First-principles data

Within SCAN, Ge3Sc2Se3Te3 [R3m] is found to have a density of states within about 0.4 eV of the Fermi level of 0.204 states/eV per atom.

Mg2Hf2SbAs [Cmcm] (biaxial ε∥ = -0.5%, (001) plane) was studied in HSE, where its density of states within about 0.4 eV of the Fermi level equals 0.363 states/eV per atom, its energy relative to the unstrained cell equals 0.755 meV/atom and its mean in-plane stress, positive in tension equals -1.107 GPa.

Within AM05, TiWMn4 [P-3m1] is found to have a density of states within about 0.4 eV of the Fermi level of 1.343 states/eV per atom.

Within r²SCAN, Fe5Sn7 [I4mm] is found to have a density of states within about 0.4 eV of the Fermi level of 0.519 states/eV per atom, a spin polarisation near the Fermi level of -18.83 % and a largest spin moment on one atom of 2.664 μB.

Cr2As [Fm-3m] was studied in HSE (remark: not the ground state), where its density of states within about 0.4 eV of the Fermi level equals 0.383 states/eV per atom, its spin polarisation near the Fermi level equals 89.60 % and its largest spin moment on one atom equals 4.185 μB. As measured, Cr2As (Cu2Sb type, P4/nmm) has an ordered moment of 0.4 μB (for Cr, site M(I)).

Ta6PdSn [P3] was studied in OFR2 (remark: doubtful: the average over energy may be far from the value at the Fermi level itself, and can even change the other way), where its density of states within about 0.4 eV of the Fermi level equals 1.001 states/eV per atom.

Ta2WMoSe8 [P-6m2] was studied in rev-vdW-DF2, where its density of states within about 0.4 eV of the Fermi level equals 0.381 states/eV per atom.

MnAl3 [P42/mnm] (biaxial ε∥ = -0.8%, (001) plane) was studied in r²SCAN, where its density of states within about 0.4 eV of the Fermi level equals 0.214 states/eV per atom, its spin polarisation near the Fermi level equals 46.97 % and its largest spin moment on one atom equals 1.133 μB.

Ru6CoSi7 [P4/mmm] was studied in HSE, where its density of states within about 0.4 eV of the Fermi level equals 0.150 states/eV per atom, its shear modulus (Hill average) equals 93.03 GPa, its Young's modulus (Hill average) equals 251.8 GPa, its elastic constant C11 equals 539.3 GPa, its elastic constant C12 equals 163.8 GPa and its elastic constant C13 equals 149.6 GPa.

Within LAK, TaNbN2 [P-3m1] (with the lattice vectors of TaMoN2) is found to have a density of states within about 0.4 eV of the Fermi level of 0.251 states/eV per atom.

Within r2SCAN+D3(BJ), Ti3VS3Se5 [P3m1] (with the lattice vectors of Mo3VS3Se5) is found to have a density of states within about 0.4 eV of the Fermi level of 0.330 states/eV per atom, a spin polarisation near the Fermi level of -7.19 % and a largest spin moment on one atom of 1.021 μB.

Within GGA-PBEsol, Ni2In [Pnma] is found to have a density of states within about 0.4 eV of the Fermi level of 0.767 states/eV per atom.

Within r²SCAN, Ag5BiO5 [C2/m] (biaxial ε∥ = -0.8%, (001) plane) is found to have a density of states within about 0.4 eV of the Fermi level of 0.297 states/eV per atom, an energy relative to the unstrained cell of 1.019 meV/atom and a mean in-plane stress, positive in tension of -1.118 GPa.

Within WC, LiMnAsO [Pmma] is found to have a density of states within about 0.4 eV of the Fermi level of 0.164 states/eV per atom and a largest spin moment on one atom of 2.305 μB.

Within mBEEF, TaHf7N4 [P3m1] (biaxially strained by +1.6% in the (0001) plane, cell otherwise fixed) is found to have a density of states within about 0.4 eV of the Fermi level of 0.541 states/eV per atom.

TiAlO3 [Pnma] (biaxial ε∥ = +4.5%, (001) plane) was studied in SCAN, where its density of states within about 0.4 eV of the Fermi level equals 0.240 states/eV per atom, its spin polarisation near the Fermi level equals 99.86 % and its largest spin moment on one atom equals 0.952 μB.

Within r2SCAN+rVV10, Sn5S7 [P-3m1] (biaxial ε∥ = -0.8%, (0001) plane) is found to have a density of states within about 0.4 eV of the Fermi level of 0.352 states/eV per atom and a mean in-plane stress, positive in tension of -0.880 GPa.

Pd3PtCu4 [Im-3m] was studied in OFR2, where its density of states within about 0.4 eV of the Fermi level equals 1.140 states/eV per atom.

Rh6SnPb [C2/m] (atomic ordering with Cmmm symmetry) was studied in GGA-PBEsol, where its density of states within about 0.4 eV of the Fermi level equals 1.103 states/eV per atom.

Ca2LuPd7P3 [I-4m2] was studied in HSE, where its density of states within about 0.4 eV of the Fermi level equals 0.275 states/eV per atom.

Within DFT-LDA, Ag3TeSe4 [Cmmm] (+1% uniaxial strain parallel to [001]) (remark: doubtful) is found to have a density of states within about 0.4 eV of the Fermi level of 0.462 states/eV per atom.

Within r²SCAN, R-phase NiTi [P-3] (-0.5% uniaxial strain parallel to [0001]) is found to have a density of states within about 0.4 eV of the Fermi level of 1.085 states/eV per atom, an energy relative to the unstrained cell of 0.120 meV/atom and a uniaxial stress, positive in tension of -0.519 GPa.

Within OFR2, Ag2CuNTe4 [P-42c] is found to have a density of states within about 0.4 eV of the Fermi level of 0.501 states/eV per atom.

Within optB88-vdW, HfTi2PdNi3P4 [Pm] is found to have a density of states within about 0.4 eV of the Fermi level of 0.382 states/eV per atom.